DFT results

r²SCAN+rVV10 with HSE06 band edges predicts that RuAl(110) deposited on baddeleyite-structured ZrO2(−111) has an n-type SBH of 1.54 eV.

r²SCAN with hybrid band edges predicts that Al0.9Ta0.1O1.6 deposited on monolayer MoS2 (remark: a learned potential made the glass; this method failed its lab check) has a conduction band lineup (Al0.9Ta0.1O1.6 measured from MoS2) of 2.095 eV and a valence band lineup (MoS2 measured from Al0.9Ta0.1O1.6) of 2.972 eV.

r²SCAN+rVV10 with HSE06 band edges predicts that the I-4 Ti3Ge(110)/F-43m CdTe(110) interface (remark: this method failed a lab check: a barrier's change between two metals on one substrate) has an n-type SBH of 0.19 eV and a p-type SBH of 1.10 eV.

r²SCAN+rVV10 with HSE06 band edges predicts that the P4/mmm TiAlN2(001) [rock salt (100)]/F-43m CdSe(110) interface (remark: this method failed a lab check: a barrier's change between two metals on one substrate) has an n-type SBH of -0.27 eV and a p-type SBH of 1.66 eV.

r²SCAN with HSE06 band edges predicts that the Pt/diamond(100) interface (remark: this method failed its lab check) has an n-type SBH of 4.40 eV and a p-type SBH of 0.90 eV. In experiments on Pt on C (diamond), the Schottky barrier for holes is 2 eV (film, boron-doped, oxidised surface).

r²SCAN with HSE06 band edges predicts that the Ti3SiC2/SiGe(100) interface (remark: this method failed its lab check) has an n-type SBH of 0.55 eV and a p-type SBH of 0.49 eV.

r²SCAN+rVV10 with HSE06 band edges predicts that the Fm-3m Pb(110)/P6322 SrTa4O11(10-12) interface (remark: this method failed a lab check: a barrier's change between two metals on one substrate) has an n-type SBH of 1.20 eV and a p-type SBH of 3.72 eV.

r²SCAN with HSE06 band edges predicts that the VIr/α-Ga2O3(0001) interface (remark: this method failed its lab check) has an n-type SBH of 0.72 eV and a p-type SBH of 3.91 eV.

r²SCAN+rVV10 with HSE06 band edges gives the R-3m Sb(0001)/R-3m KHoS2(10-11) interface (remark: this method failed a lab check: a barrier's change between two metals on one substrate; 4f levels left out) an n-type SBH of 1.51 eV and a p-type SBH of 1.67 eV.

r²SCAN+rVV10 with HSE06 band edges predicts that CoAl(110) deposited on Pb-terminated PbTiO3(100) (remark: the interface didn't stay intact) has an n-type SBH of 0.76 eV.

r²SCAN with HSE06 band edges predicts that the Al/3C-SiC(110) interface (remark: this method failed its lab check) has an n-type SBH of 0.81 eV and a p-type SBH of 1.41 eV. Measurements on Al on SiC (3C) find a Schottky barrier for electrons of 0.16 eV (n-type, as-deposited contact). Measurements on Al on SiC (6H) find a Schottky barrier for holes of 1.36 eV (p-type, photoresponse).

r²SCAN+rVV10 with HSE06 band edges predicts that I4/mmm MoSi2(001) on P21/c La2SiO5(010) (remark: this method failed a lab check: a barrier's change between two metals on one substrate) has an n-type SBH of 2.10 eV and a p-type SBH of 4.14 eV.

r²SCAN with HSE06 band edges predicts that YIn3 on GaN(10-10) (remark: this method failed its lab check) has an n-type SBH of 1.01 eV and a p-type SBH of 2.14 eV.

r²SCAN with HSE06 band edges gives TaNi3 on BeTe(110) (remark: this method failed its lab check) an n-type SBH of 1.47 eV and a p-type SBH of 0.94 eV.

r²SCAN+rVV10 with HSE06 band edges gives P-3m1 Ta2C(0001) on P63/mmc MoTe2(0001) (remark: this method failed a lab check: a barrier's change between two metals on one substrate) an n-type SBH of 0.41 eV and a p-type SBH of 0.80 eV.

r²SCAN with HSE06 band edges gives the TaSi2/Si(100) interface, with Hf segregated at the interface (remark: this method failed its lab check) an n-type SBH of 0.58 eV and a p-type SBH of 0.54 eV.

r²SCAN predicts that interstitial hydrogen segregated at the TiSi(111)/Si(001) interface (1.12 × 10¹⁴ atoms per square centimeter) (remark: an idealized interface; this method failed its lab check) has an n-type SBH of 0.32 eV and a Schottky barrier height to p-type material, φ_Bp of 0.46 eV.

r²SCAN+rVV10 with HSE06 band edges gives monolayer arsenene on a WSi2(110) electrode (remark: this method failed a lab check: a barrier's change between two contacts, against spectra) an n-type SBH of 0.761 eV and a p-type SBH of 1.344 eV.

r²SCAN+rVV10 with HSE06 band edges gives monolayer h-BN on a Sc(10-10) electrode an n-type SBH of 1.599 eV and a p-type SBH of 4.022 eV.

r²SCAN with HSE06 band edges predicts that the MoP/GaN(0001) interface (remark: this method failed its lab check) has an n-type SBH of 0.92 eV and a p-type SBH of 2.24 eV.

r²SCAN+rVV10 with HSE06 band edges predicts that the P213 PtAl(100)/P2/c ZnWO4(010) interface (remark: this method failed a lab check: a barrier's change between two metals on one substrate) has an n-type SBH of 0.34 eV and a p-type SBH of 4.01 eV.

r²SCAN with HSE06 band edges gives the IrSn2/ZnO(000-1) interface (remark: this method failed its lab check) an n-type SBH of 0.82 eV and a p-type SBH of 1.68 eV.

r²SCAN+rVV10 with HSE06 band edges gives the Fm-3m Al(110)/P-3m1 La2O3(01-11) interface (remark: this method failed a lab check: a barrier's change between two metals on one substrate) an n-type SBH of 1.48 eV and a p-type SBH of 3.79 eV.

r²SCAN with HSE06 band edges predicts that the PdCoO2/3C-SiC(110) interface (remark: this method failed its lab check) has an n-type SBH of -0.07 eV and a p-type SBH of 2.29 eV.